Simulation summary

formula & case & functional & remark & mean formation energy per adsorbate at 4.2 per nm², referenced to CH$_{4}$(g), NH$_{3}$(g) and H$_{2}$(g) [eV] \\
\hline
Mo(321) slab with a (CH$_{3}$)$_{3}$CN adsorbate layer & 1.67 nm² cell & rev-vdW-DF2 & not checked against measurements & 1.25 \\